| compound | case | theory | remark | result |
|---|---|---|---|---|
| HfO2(-111) (monoclinic, clean surface) | C atom (in C4H12NSi; bonded to 2 H, N and C; one of 2 alike) of the adsorbed product of the step SiH2(NEt2)2 → SiH2(NEt2)* + NEt2*, coverage 0.76 per nm² | r2SCAN on r2SCAN+rVV10 geometries | the product may have lower forms | Q_Bader of C (ground state) 0.38 e; Bader charge of C with the core hole (hole charge included) -0.76 e; Bader electrons gained by the adsorbate upon core-hole creation (overestimates the charge transfer) 0.14 |
| 4H-carborundum | Cl_C-C_Si associate, 4H polytype, charge +3, on the Si site with 4 C at 1.88 to 1.89 Å and the C site with 4 Si at 1.88 to 1.90 Å, atom: C with 3 C at 1.52 to 1.53 Å, part of the defect | r2SCAN | - | QTAIM atomic charge of C in the ground state -0.01 e |
| bare (1-102) surface of α-Al2O3 | C atom (bonded to 2 O and C, and to O of the surface) of intact adsorbed acetic acid, coverage 0.82 per nm² | r2SCAN on r2SCAN+rVV10 geometries | at best metastable, as a reacted form is lower | Q_Bader of C (ground state) 1.45 e; Bader charge of C with the core hole (hole charge included) 0.40 e; Bader electrons gained by the adsorbate upon core-hole creation (overestimates the charge transfer) 0.55 |
| α-cristobalite SiO2(101) slab carrying 4.9 OCH3 per nm² of surface | C atom (in CH3; bonded to 3 H, and to C of the surface) of reacted AlMe2Cl (split into CH3AlCl (on O) and C2H6 (with CH3 from the slab, with no bond to the surface)), coverage 0.61 per nm² | r2SCAN on r2SCAN+rVV10 geometries | other products may be lower | Q_Bader of C (ground state) -0.01 e; Bader charge of C with the core hole (hole charge included) -1.09 e; Bader electrons gained by the adsorbate upon core-hole creation (overestimates the charge transfer) 0.60 |
| Ge(100)-p(2×2) (clean, buckled dimers) | C atom (in C2H6N; bonded to 3 H and N; one of 2 alike) of the adsorbed product of the step Zr(NMe2)4 → Zr(NMe2)3* + NMe2*, coverage 0.78 per nm² | r2SCAN on r2SCAN+rVV10 geometries | the product may have lower forms | Q_Bader of C (ground state) 0.41 e; Bader charge of C with the core hole (hole charge included) -0.78 e; Bader electrons gained by the adsorbate upon core-hole creation (overestimates the charge transfer) 0.18; spread of the C 1s initial-state shifts across like atoms (highest minus lowest) 0.10 eV |